[r²SCAN] CrTiNbO6 in P3, #143: net magnetic moment μ = 0.0 μB per atom
[r2SCAN+rVV10] CdSb2Te4 in R-3m, #166: net magnetic moment μ = 0.0 μB per atom
[HSE06] In2TaNbO6 in R3, #146: net magnetic moment μ = 0.0 μB per atom
[HSE06] LiTaO2 in P63/mmc: net magnetic moment μ = 0.0 μB per atom
[r2SCAN+rVV10] MgGa2SiAs4 in I-4, #82: net magnetic moment μ = 0.0 μB per atom
[r2SCAN+rVV10] Mg3CdS4 in R-3m: net magnetic moment μ = 0.0 μB per atom
[r²SCAN] Hg2VO3 in C2/m, #12: net magnetic moment μ = 0.0 μB per atom
[r²SCAN] WFe2B2 in P4_2/mnm, #136 (remark: the magnetic order is undecided): net magnetic moment μ = 0.5 μB per atom
[r²SCAN] Zn15In2P12 in F222: net magnetic moment μ = 0.0 μB per atom
[r²SCAN] TiPt5Zn2 in P4/mmm, #123: net magnetic moment μ = 0.0 μB per atom
[r²SCAN] BiTiWO6 in F-43m, #216: net magnetic moment μ = 0.0 μB per atom
[r²SCAN] Ca2Tm6CP6 in Fm-3m, #225 (remark: 4f moments left out): net magnetic moment μ = 0.0 μB per atom
[r2SCAN+D4] lithium iodide (LiI) in I4/mmm, #139: net magnetic moment μ = 0.0 μB per atom
[r2SCAN+rVV10] LaBi2 in I4/mmm: net magnetic moment μ = 0.0 μB per atom
[r2SCAN+rVV10] Sr3LaBi3 in Cc, #9: net magnetic moment μ = 0.0 μB per atom
[r²SCAN] K2SbAsS4 in Pc, #7: net magnetic moment μ = 0.0 μB per atom
[r²SCAN] aluminum monoxycarbide (Al2CO) in Pmc2_1, #26: net magnetic moment μ = 0.0 μB per atom
[r²SCAN] Dy2Fe2Te in P6_3/mmc, #194 (remark: 4f moments left out): net magnetic moment μ = 0.0 μB per atom
[r²SCAN] Sr2AlWO6 in Fm-3m: net magnetic moment μ = 0.1 μB per atom
[PBEsol] Sc9CO8 in I4/mmm, #139: net magnetic moment μ = 0.0 μB per atom
[PBEsol] LuMoC2 in P63/mmc: net magnetic moment μ = 0.0 μB per atom
[r²SCAN] AlB2-type chromium diboride: net magnetic moment μ = 0.0 μB per atom
[r2SCAN+U] TlCrV3O8 in Cm (remark: the magnetic order is undecided): net magnetic moment μ = 0.5 μB per atom
[PBEsol] CsAg2TaTe3Se in Ama2, #40: net magnetic moment μ = 0.0 μB per atom